Computed values

formula; symmetry; system; method; remark; softest optical mode frequency at q = 0 (negative if unstable) [cm-1]
intermetallic LaMn2Ga2; I4/mmm, No. 139; -; HSE06 hybrid DFT; not the ground state; 100.6
Cl4K2Te; I4/mmm, No. 139; -; BEEF-vdW; -; 52.17
intermetallic ZnSc2In; Cmcm, No. 63; -; DFT (PBEsol); -; 49.97
cesium calcium manganese bromide Cs2CaMnBr6; P-3m1, No. 164; -; PET-OMat-S (machine-learned potential); -; 18.12
intermetallic AgTi4; I4/mmm, No. 139; -; DFT (PBEsol); -; 97.56
ruthenium aluminum germanide Ru4Al3Ge; P4/mmm, No. 123; on the lattice of Fe4Al3Ge; DFT (PBEsol); -; 117.2
tin oxide Sn3O4; P21/c, No. 14; +3.6% biaxial strain in the (100) plane, other dimensions held; r²SCAN+rVV10; -; 73.81
intermetallic RuCoNiAl3; P4mm, No. 99; +2% biaxial strain in the (110) plane, other dimensions held; MACE-MPA-0 (machine-learned potential); -; 107.6